Calculated properties

- NCCN on Mo(110): rev-vdW-DF2 adsorbate net charge from Bader charge analysis -2.30 e, work-function difference between the surface with and without the adsorbate, one adsorbate per 1.12 nm² 0.06 eV, largest harmonic frequency of the adsorbed species 1233 cm^-1
- O-terminated TiN(111) with 1 ML O on the sites of the next N layer and H on 1/3 of the O atoms, reaction O-H* + HfCpCl3 → O-Hf(C5H5)Cl2* + HCl (HfCpCl3 = trichloro(cyclopentadienyl)hafnium), 0.93 nm² periodic slab, gas held at 10 Pa: transition-state theory on r²SCAN+rVV10 (remark: not checked against measurements; other bonds change too) Arrhenius activation energy for product desorption into the gas phase at 250 °C 0.31 eV, log10(ν_des / s⁻¹) of the gaseous product at 250 °C 14.8, decadic logarithm of the rate constant for release of the gaseous product from the surface in s⁻¹ at 250 °C 11.8
- amorphous ternary oxide containing indium and zinc in a mole ratio of 1 to 3, O atom (bonded to 1 In and 3 Zn at 1.93 to 2.20 Å), pristine structure from quench run 4: HSE06 on r²SCAN geometries (remark: such values missed their lab check; a learned potential made the glass) ¹⁷O C_Q 2.50 MHz
- zinc-blende GaAs (space group F-43m), interstitial Mg, with the pure elements as reservoirs: r²SCAN with HSE06 band edges (remark: a lower state may be missing; not checked against measurements) ΔHf (EF = E_VBM + Eg/2) 1.26 eV, equilibrium charge state for a mid-gap Fermi level 2 e
- an isolated pair of neutral Sc and Zr atoms, lowest electronic state found, head-on collision, by centre-of-mass energy: scalar-relativistic CCSD(T) (remark: not checked against measurements) minimum internuclear distance at a collision energy of 1000 eV 0.569 Å
- gaseous GeCl(NH2), name: amidochlorogermanium: ωB97M-V//ωB97X-D3(BJ) Cl(3p) character of the hole left by vertical ionisation 32 %, Ge(4s) character of the hole left by vertical ionisation 30 %, Ge(4p) character of the hole left by vertical ionisation 24 %, N(2p) character of the hole left by vertical ionisation 7 %, RMS radius of the orbital vacated by vertical ionization 1.9 Å
- hydroxyl-covered (0001) face of alpha-Al2O3 with 15.3 bridged OH groups/nm², band of the bend of OH bonded to two Al (mixed with the bend of OH bonded to two Al and Hf; the highest in wavenumber of 4 such; one mode per cell) at the reacting site after the step O-H* + Hf(MeCp)2Me(OMe) → O-Hf(MeCp)2(OMe)* + CH4, 1.4 nm² surface cell: r²SCAN+rVV10 (remark: not checked against measurements; the product may have lower forms) absolute IR intensity A per cell (E-field perpendicular to the surface) 1.9 km/mol
- near-interfacial O_i defect in a SiO2/Si3N4 stack, z = 2.9 Å into a-Si3N4 (z = 0 at interface 1), nearest bonded atoms 2 Si at q = +1 and 2 Si at q = -2: HSE06 (remark: one site in one model) total spin magnetisation in charge state +1 1 μ_B, nearest-neighbor distance of the O atom, to Si, charge state +1 1.601 Å, IAO charge of the O atom, charge state +1 -0.89 e, Hirshfeld spin population of the most spin-polarized atom, N, charge state +1 0.41 μ_B
- single Ru adatom on Si0.5Ge0.5(100)-(2×1), with one H on each dimer atom, including reactions with the surface: PBEsol (remark: the same calculation in r2SCAN+rVV10 missed its lab check; an atom lies within the surface; it reacts with the surface, and a lower structure may well be missing) atomic binding energy to the surface, referenced to the atom in vacuum (positive if bound) 5.32 eV
- Si(001) surface covered with Si4O5N2, Si dangling bond (backed by three Si, a centre of the Pb family) near the interface, 0.9 Å into the Si from interface 1, total charge 0, reaction: Si-H + HF → Si-F + H2: r2SCAN (remark: one path at one site in one model; the reactants have a lower arrangement; only H's modes are counted; not checked against measurements) zero-point vibrational energy (ZPVE) correction to the forward barrier height, with H -0.082 eV, ΔE_ZPE‡ (forward, D) -0.058 eV, change in reverse barrier height due to zero-point energy, H case -0.037 eV, zero-point energy correction to the reverse barrier for deuterium -0.026 eV, ΔE_ZPE (reaction, H) -0.045 eV, ZPE correction to the reaction energy (D) -0.032 eV
- amorphous WO3 with an OH density of 4.1 nm⁻², as a model of native W oxide, reaction O-H* + Ru(EtCp)2 → O-Ru(EtCp)* + EtCpH (Ru(EtCp)2 = bis(ethylcyclopentadienyl)ruthenium) at a full inhibitor layer of acetic acid (bound by AcOH + OH* → C2H3O2* + H2O; 3.4 per nm²), 1.46 nm² periodic slab, gas held at 10 Pa: transition-state theory on rev-vdW-DF2//r²SCAN+rVV10 (remark: not checked against measurements; from a constrained structure, not a true saddle; one patch of a glass that a learned potential made; with estimated vibrations) log10 of the net rate per site in s⁻¹ at 150 °C, ignoring competing reactions -28.1, log10 of the net rate per site in s⁻¹ at 250 °C, ignoring competing reactions -22.9, log10 of the net rate per site in s⁻¹ at 350 °C, ignoring competing reactions -19.4
- 4H-SiC (space group P6_3mc), substitutional Re impurity at the Si site (Re_Si), at the k site of Si, total magnetic moment 1 μ_B for q = +2 and 2 μ_B for q = +1: HISS (remark: this method missed its lab check) (+1/+2) defect level above the top of the valence band 0.26 eV, (+1/+2) defect level below the bottom of the conduction band 3.42 eV
- Al–Cl scission on Al/Ir-terminated IrAl(110) (*Al(N(CH3)2)Cl → *Al(N(CH3)2) + *Cl): harmonic transition-state theory on optB88-vdW//rev-vdW-DF2 (remark: the same calculation in rev-vdW-DF2 missed its lab check on barriers) 200 °C forward rate constant, log10(k/s⁻¹) 4.0, 300 °C forward rate constant, log10(k/s⁻¹) 5.7, 400 °C forward rate constant, log10(k/s⁻¹) 6.9, 300 °C reverse rate constant per site at unit coverages, log10(k/s⁻¹) 11.3
- silanol-terminated SiO2(101) in the α-cristobalite structure, αOH = 4.9 OH/nm² (single silanols only), reaction O-Si(nPr)(OMe)2* + H2O → O-Si(nPr)(OH)(OMe)* + MeOH (co-reactant's ligand exchange; following O-H* + Si(nPr)(OMe)3 → O-Si(nPr)(OMe)2* + MeOH; the grafted Si is bonded to one O of the surface), 1.63 nm² supercell: transition-state theory on HSE06-D3(BJ)//r²SCAN+rVV10 (remark: r2SCAN+rVV10 missed its lab check on barriers; a higher saddle may lie on the way) log10(k/s⁻¹) from the adsorbed state at 300 °C -0.2, log10(k/s⁻¹) from the adsorbed state at 400 °C 1.5
- isolated neutral H–Cr atom pair, energies in the center-of-mass system, collision at zero impact parameter, lowest state found: scalar-relativistic CCSD(T) (remark: not checked against measurements) minimum internuclear distance at a collision energy of 1 eV 1.119 Å, minimum internuclear distance at a collision energy of 3 eV 1.027 Å, minimum internuclear distance at a collision energy of 10 eV 0.847 Å, minimum internuclear distance at a collision energy of 30 eV 0.639 Å, minimum internuclear distance at a collision energy of 100 eV 0.4343 Å, minimum internuclear distance at a collision energy of 300 eV 0.2819 Å
- tetragonal tungsten silicide WSi2 (space group I4/mmm), Li diffusion by exchange with a vacancy, on the Si sublattice, in a pair with one Si vacancy: optB86b-vdW on r²SCAN geometries (remark: not checked against measurements; may not be converged with the cell's size) solute–vacancy binding energy (positive = attractive) -0.44 eV